DFT results

We ran r2SCAN on BiRhS [P2$_{1}$3] and found that its ε$_{s}$ is 32.1.